Simulation summary

RPBE + dilute-defect thermodynamics gives Ni_Al in Al₃Ni₂ in #164 (crystallographic orbit of multiplicity 2, site-symmetry group 3m.) (remark: not checked against measurements) an apparent defect formation energy at 300 °C, stoichiometric composition of 2.28 eV, an effective formation energy at 300 °C with 0.2 at.% excess Al of 2.80 eV and an effective formation energy at 300 °C with 0.2 at.% excess Ni of 1.41 eV.

PBE0-D3(BJ) on r2SCAN+rVV10 geometries gives the reaction Si-N + NH3 → Si-NH2 + H-N of one molecule with one Si-N bond in non-crystalline Si₃N₄ (one representative bond, d(Si–N) = 1.74 Å, forming ∠Si–N–Si = 109° and 130°, attacked Si bound to 4 N, leaving N to 3 Si) (remark: barely checked against measurements; a learned potential made the glass; other bonds change too; probably about 0.2 eV too low, to judge by coupled cluster on molecules; includes the molecule's move from another atom, where it may react more easily; the attacked bond doesn't fully break; a higher saddle may lie on the way) a transition-state energy above the molecule's lowest state beside the bond of 1.39 eV.

ωB97X-D3(BJ) predicts that NbCl₅ + H₂O₂ → Nb(OOH)Cl₄ + HCl (gas-phase protonolysis) has an entropy of reaction at 298 K and 1 bar of -17.0 J/(mol K) and a zero-point energy correction to the reaction enthalpy of -6.7 kJ mol⁻¹.

RPBE on rescaled r2SCAN geometries predicts that Oᵢ in AlMo₃ in #223 (another low-lying interstitial site, oxygen adjacent to 1 aluminum and 2 molybdenum atoms, 1.41 Å from the nearest aluminum position in the perfect crystal) (remark: not checked against measurements) has an energy above the r2SCAN ground-state configuration (O coordinated by 1 Al and 3 Mo, ZPE not included) of 0.15 eV.

detailed balance with unit sticking on RPBE//rev-vdW-DF2 gives TaF₅/ε-TaN(101̄1) (N-terminated surface) (remark: the same calculation in rev-vdW-DF2 missed its lab check on binding energies; some starts fell apart, so it may be short-lived) a log10 of the desorption rate constant in s⁻¹ at 200 °C of -2.8, a log10 of the desorption rate constant in s⁻¹ at 300 °C of 0.8 and a log10 of the desorption rate constant in s⁻¹ at 400 °C of 3.3.

r2SCAN predicts that a Ga dangling bond (backed by three N) with added Cl near the interface of Al2O3 on Al0.25Ga0.75N(0001) (0.8 Å inside Al₀.₂₅Ga₀.₇₅N from interface 1, Al₂O₃/Al₀.₂₅Ga₀.₇₅N on the (0001) Ga face) (remark: one site in one model; shallow levels aren't counted; a lower structure may be missing) has a stable charge state across the Al₀.₂₅Ga₀.₇₅N band gap of 0.00 e.

PBEsol on r2SCAN+rVV10 geometries gives a free-standing (111) film of 5 cation layers cut from cubic (Fm-3m) ZrO2 (with 2 H2O taken up on each face per 45 Å² cell) (remark: the same calculation in r2SCAN+rVV10 missed its lab check; the film left that phase as it relaxed, and what it became depends on the search; the bare film was held to its symmetry) an integral adsorption energy per H₂O, starting from the uncovered film (negative for exothermic uptake) of -1.376 eV.

rev-vdW-DF2 predicts that cyclo[C(CH2CH3)(SiH)CHCHCHCH] adsorbed on Ni/Si-terminated NiSi(111) (remark: the surface itself rearranges) has a shortest Si(adsorbate)–Si(surface) bond length of 2.38 Å, a shortest Si–Ni bond length between adsorbate and surface of 2.39 Å, a shortest C–Si bond length between adsorbate and surface of 1.94 Å, a r_max(C–C), adsorbate-internal bonds of 1.55 Å, a d(C–Si) in the adsorbate of 1.97 Å and a d(Si–H) in the adsorbate of 1.51 Å.